{"formula": "bare Ru(0001)", "case": "reaction HfCl4 → HfCl3* + Cl* at a full inhibitor layer of benzaldehyde (bound by benzaldehyde → C7H5O* + ½ H2; 2.5 per nm²), 1.57 nm² cell", "xc": "rev-vdW-DF2//r2SCAN+rVV10", "remark": "not checked against measurements; the inhibitors move aside, over an unknown barrier", "apparent barrier (transition state vs. separated reactants) [eV]": 0.19, "ΔE‡ (from the adsorbed state) [eV]": 1.21, "transition-state destabilization by the inhibitor (positive if raised), inhibited minus uninhibited surface at their respective best sites [eV]": 2.51, "reaction energy before product desorption, relative to the separated reactants [eV]": -0.63}
{"formula": "SiO2 with an amorphous structure", "case": "reaction Si-O + HBr → Si-Br + H-O of one molecule with one Si-O bond, at one 1.6 Å bond picked as typical, with the attacked Si bonded to 4 O, and the leaving O to 2 Si at an angle of 165° to the bond", "xc": "r2SCAN+rVV10", "remark": "barely checked against measurements; a learned potential made the glass; probably about 0.2 eV too low, to judge by coupled cluster on molecules; the attacked bond doesn't fully break", "reaction barrier measured from the free molecule and the empty glass [eV]": 1.77, "ETS − E(lowest state of the molecule beside the bond) [eV]": 2.22}